C4H6O6 in aqueous solution (singlet, protonated at alcohol O ×2 and carboxyl O ×2; ligand, in any protonation state: L-tartrate) was studied in B3LYP-D4/C-PCM with 12 explicit outer waters, where its mean count of donated hydrogen bonds to outer-sphere water equals 3.3 and its mean H-bond count with outer waters (solute as acceptor) equals 5. C10H9N2⁺ in aqueous solution (singlet, protonated at ring N; ligand, in any protonation state: 2,2′-bipyridine) was studied in B3LYP-D4/C-PCM with 12 explicit outer waters (remark: a structure keeps a stray imaginary mode), where its mean count of donated hydrogen bonds to outer-sphere water equals 1 and its mean H-bond count with outer waters (solute as acceptor) equals 1. Within B3LYP-D4/C-PCM with 12 explicit outer waters, the C5H7NO4 dianion in water (singlet; ligand, in any protonation state: L-glutamate) is found to have a mean count of donated hydrogen bonds to outer-sphere water of 0.7 and a mean H-bond count with outer waters (solute as acceptor) of 9.7. Within B3LYP-D4/C-PCM with 12 explicit outer waters, C2H5NO2 in aqueous solution (singlet, protonated at O on N and amide N; ligand, in any protonation state: acetohydroxamate) is found to have a mean count of donated hydrogen bonds to outer-sphere water of 2 and a mean H-bond count with outer waters (solute as acceptor) of 3. aqueous C6H15NO3 (singlet, protonated at alcohol O ×3; ligand, in any protonation state: triethanolamine) was studied in B3LYP-D4/C-PCM with 12 explicit outer waters, where its mean count of donated hydrogen bonds to outer-sphere water equals 1 and its mean H-bond count with outer waters (solute as acceptor) equals 5. Within B3LYP-D4/C-PCM with 12 explicit outer waters, C2H4O3 in aqueous solution (singlet, protonated at alcohol O and carboxyl O; ligand, in any protonation state: glycolate) is found to have a mean count of donated hydrogen bonds to outer-sphere water of 2 and a mean H-bond count with outer waters (solute as acceptor) of 3.3. Within B3LYP-D4/C-PCM with 12 explicit outer waters, aqueous C2H3O3⁻ (singlet, protonated at alcohol O; ligand, in any protonation state: glycolate) is found to have a mean count of donated hydrogen bonds to outer-sphere water of 0.7 and a mean H-bond count with outer waters (solute as acceptor) of 5.7. Within B3LYP-D4/C-PCM with 12 explicit outer waters, the S2O3 dianion in water (singlet; ligand, in any protonation state: thiosulfate) is found to have a mean count of donated hydrogen bonds to outer-sphere water of 0.0 and a mean H-bond count with outer waters (solute as acceptor) of 8. C4H4NO2⁻ dissolved in water (singlet; ligand, in any protonation state: succinimidate) was studied in B3LYP-D4/C-PCM with 12 explicit outer waters (remark: a structure keeps a stray imaginary mode), where its mean count of donated hydrogen bonds to outer-sphere water equals 0.0 and its mean H-bond count with outer waters (solute as acceptor) equals 6. Within B3LYP-D4/C-PCM with 12 explicit outer waters, C2H3N3 in aqueous solution (singlet, protonated at ring N; ligand, in any protonation state: 1,2,3-triazole) is found to have a mean count of donated hydrogen bonds to outer-sphere water of 1 and a mean H-bond count with outer waters (solute as acceptor) of 2.3. aqueous P2O7⁴⁻ (singlet; ligand, in any protonation state: pyrophosphate) was studied in B3LYP-D4/C-PCM with 12 explicit outer waters, where its mean count of donated hydrogen bonds to outer-sphere water equals 0.0 and its mean H-bond count with outer waters (solute as acceptor) equals 14.7.